Computed values

CdHg2ZnS4 (P3m1) | MACE-MPA-0 (machine-learned potential) | shear modulus (Hill average) 16.77 GPa | Young's modulus (Hill average) 45.35 GPa | elastic constant C11 71.81 GPa | elastic constant C12 41.52 GPa | elastic constant C13 34.98 GPa | elastic constant C33 94.75 GPa
CuInGa3 (P21/m) | HSEsol | density of states within about 0.2 eV of the Fermi level 0.275 states/eV per atom
K2CdSn (Cmcm), neutral Cd self-interstitial (Cd_i), vs. pure elements, 32 atoms/cell | vdW-DF2 (remark: doubtful: it includes the strain energy of another functional's geometry) | formation energy 0.9 eV
Cu2VS4 (P-42m), 2D sheet, number of layers: 2 | HSE06+D3(BJ) | work function 6.4 eV
Pb5CdS6 (C2/m), In incorporated on the Pb sublattice (In_Pb) (site 3 of 3), site fraction 1/15 | GGA-PBEsol | calculated widest gap near the Fermi level 0.360 eV | calculated gap between filled and empty levels 0.000 eV
RbYIn2I6 (R3) | MS-PBEl (remark: doubtful) | electron effective mass 2.19 electron masses
(101) Ti4CuGa5 surface (P4/m), d_slab = 13.1 Å | HSE (remark: doubtful: it includes the strain energy of another functional's geometry) | surface energy 2.2 J/m²
(001) MgGaAs surface (C2), d_slab = 15.0 Å | HSE | calculated band gap 0.0 eV
Na4SiCN4 (C2/m) | HSE12s | calculated band gap 2.3 eV
(100) MgYSn2 surface (I4/mmm), d_slab = 6.8 Å | MACE-MPA-0 (machine-learned potential) | surface energy 0.6 J/m²
Zr3InN (Cmcm), neutral In vacancy, 30-atom cell | OFR2 | density of states within about 0.4 eV of the Fermi level 0.634 states/eV per atom
Ti13Si3 (Pmm2), Ga incorporated on the Si sublattice (Ga_Si) (site 3 of 3), site fraction 1/6 | GGA-PBEsol | density of states within about 0.4 eV of the Fermi level 1.052 states/eV per atom